We ran r2SCAN on barium niobium oxide (BaNb2O4) in P2_12_12_1, orthorhombic and found that its density is 6.42 g/cm³, its energy relative to competing phases is 44 meV atom⁻¹ and its cohesion energy is 6.60 eV per atom.
We ran HSE06 on Zn15Sn2Ge15As32 in P-4 and found that its density is 5.17 g/cm³ and its energy relative to competing phases is 31 meV atom⁻¹.
When LiGe10MoTe8Se4 in P3m1, trigonal is calculated with r2SCAN+rVV10, the density is 5.91 g/cm³, the energy relative to competing phases is 101 meV atom⁻¹ and the cohesion energy is 3.46 eV per atom.
We ran r2SCAN on cesium sodium yttrium iodide (Cs2NaYI6) in P2_1/c, monoclinic and found that its density is 4.13 g/cm³, its energy relative to competing phases is -3 meV atom⁻¹ and its cohesion energy is 3.11 eV per atom.
We ran r2SCAN on RhIrCu2B2 in Cc and found that its density is 10.68 g/cm³, its energy relative to competing phases is 25 meV atom⁻¹, its cohesion energy is 5.68 eV per atom and its density of states at the Fermi level is 0.20 per eV per atom.
We ran r2SCAN on Si24O48(O2) in P4/mmm, tetragonal and found that its density is 1.45 g/cm³, its energy relative to competing phases is 24 meV atom⁻¹ and its cohesion energy is 6.35 eV per atom.
When calcium scandate in Pnma, orthorhombic is calculated with r2SCAN, the density is 3.92 g/cm³, the energy relative to competing phases is -17 meV atom⁻¹ and the cohesion energy is 6.76 eV per atom. Experimentally, it has a density of 3.89 g/cm³.
When gadolinium gallium hafnium nitride (Gd2GaHf3N3) in C2/m, monoclinic is calculated with r2SCAN, the density is 11.09 g/cm³, the cohesion energy is 6.38 eV per atom and the density of states at the Fermi level is 0.257 per eV per atom.
We ran r2SCAN+rVV10 on radium carbonate in Pnma, orthorhombic and found that its density is 5.85 g/cm³, its energy relative to competing phases is -434 meV atom⁻¹ and its cohesion energy is 5.99 eV per atom.
We ran r2SCAN on nickel palladium silicide (NiPd3Si4) in Pm, monoclinic and found that its density is 7.23 g/cm³, its energy relative to competing phases is 36 meV atom⁻¹, its cohesion energy is 4.93 eV per atom and its density of states at the Fermi level is 0.26 per eV per atom.
When Zr2Ge2As in Amm2, orthorhombic is calculated with r2SCAN, the density is 6.96 g/cm³, the energy relative to competing phases is 53 meV atom⁻¹, the cohesion energy is 5.26 eV per atom and the density of states at the Fermi level is 0.31 per eV per atom.
We ran r2SCAN+rVV10 on LaBiO2Te in I4mm, tetragonal and found that its density is 8.02 g/cm³ and its cohesion energy is 5.14 eV per atom.
We ran r2SCAN on trigonal magnesium arsenide and found that its density is 3.51 g/cm³ and its cohesion energy is 2.94 eV per atom. When Mg3As2 (phase not stated) is measured, the density is 3.15 g/cm³ (298 K).
We ran r2SCAN+U+rVV10 on magnesium nickel oxide (MgNi4O8) in R-3m, rhombohedral and found that its density is 4.83 g/cm³ and its energy relative to competing phases is 69 meV atom⁻¹.
When erbium nickel boride (Er3Ni13B2) in P6/mmm, hexagonal is calculated with r2SCAN, the density is 9.64 g/cm³, the energy relative to competing phases is 2 meV atom⁻¹ and the density of states at the Fermi level is 0.50 per eV per atom.
When diiron arsenide in P4/nmm, tetragonal is calculated with r2SCAN, the density is 7.39 g/cm³, the cohesion energy is 4.10 eV per atom and the density of states at the Fermi level is 0.433 per eV per atom.
We ran r2SCAN on magnesium tungsten nitride (MgWN2) in P-6m2, hexagonal and found that its density is 10.06 g/cm³ and its cohesion energy is 5.86 eV per atom.
We ran r2SCAN+rVV10 on CaBi2O6 in P-31m and found that its density is 7.05 g/cm³, its energy relative to competing phases is 35 meV atom⁻¹ and its cohesion energy is 4.25 eV per atom.
When ordered Ga0.25Al0.75P in Pmn2_1, orthorhombic is calculated with r2SCAN+rVV10, the density is 2.80 g/cm³, the energy relative to competing phases is 9 meV atom⁻¹ and the cohesion energy is 4.23 eV per atom.
When hafnium tin nitride (Hf4Sn2N3) in P-3m1, trigonal is calculated with r2SCAN, the density is 11.98 g/cm³, the energy relative to competing phases is 99 meV atom⁻¹, the cohesion energy is 6.42 eV per atom and the density of states at the Fermi level is 0.37 per eV per atom.
We ran r2SCAN on ScTiNb2C3N in P2_1/m, monoclinic and found that its density is 6.20 g/cm³, its energy relative to competing phases is 17 meV atom⁻¹, its cohesion energy is 7.26 eV per atom and its density of states at the Fermi level is 0.25 per eV per atom.
When ordered PdIn0.5Al0.5 in P4/mmm, tetragonal is calculated with r2SCAN, the density is 9.30 g/cm³, the energy relative to competing phases is 25 meV atom⁻¹, the cohesion energy is 4.27 eV per atom and the density of states at the Fermi level is 0.32 per eV per atom.
We ran r2SCAN on hafnium thallium boride (Hf5Tl2B8) in R-3m, rhombohedral and found that its density is 12.18 g/cm³, its energy relative to competing phases is 35 meV atom⁻¹, its cohesion energy is 6.52 eV per atom and its density of states at the Fermi level is 0.28 per eV per atom.
We ran r2SCAN+D4 on Bi2GeS4 in R-3m, rhombohedral and found that its density is 5.96 g/cm³ and its energy relative to competing phases is 70 meV atom⁻¹.
We ran r2SCAN on La7PmBi7IO32 in P1, triclinic (NM calculation) and found that its density is 7.53 g/cm³.
When cobalt orthoborate in Pnnm, orthorhombic is calculated with r2SCAN+U, the density is 4.66 g/cm³ and the energy relative to competing phases is 9 meV atom⁻¹.
When Zn2Al intermetallic in P4/mmm, tetragonal is calculated with r2SCAN, the density is 5.86 g/cm³, the energy relative to competing phases is 24 meV atom⁻¹, the cohesion energy is 2.15 eV per atom and the density of states at the Fermi level is 0.31 per eV per atom.
When lead aluminate in Pna2_1, orthorhombic is calculated with r2SCAN, the density is 5.07 g/cm³, the energy relative to competing phases is 38 meV atom⁻¹ and the cohesion energy is 5.73 eV per atom. As measured, PbAl2O4 (P21) has a density of 5640 kg/m³.
When A-type yttrium oxide is calculated with r2SCAN, the density is 5.55 g/cm³ and the energy relative to competing phases is 55 meV atom⁻¹. As measured, Y2O3 (cubic, Ia-3) has a density of 5.03 g/cm³ (theoretical density).
We ran r2SCAN on NiPb2 intermetallic in I4/mcm, tetragonal and found that its density is 12.14 g/cm³, its energy relative to competing phases is 144 meV atom⁻¹, its cohesion energy is 3.28 eV per atom and its density of states at the Fermi level is 0.64 per eV per atom.
When hafnium tungsten carbide (HfW2C2) in R-3m, rhombohedral is calculated with r2SCAN, the density is 15.35 g/cm³, the energy relative to competing phases is 99 meV atom⁻¹, the cohesion energy is 7.91 eV per atom and the density of states at the Fermi level is 0.43 per eV per atom.
When Sr3SiC2O4 in Pnma, orthorhombic is calculated with r2SCAN, the density is 3.49 g/cm³, the energy relative to competing phases is 145 meV atom⁻¹ and the cohesion energy is 5.89 eV per atom.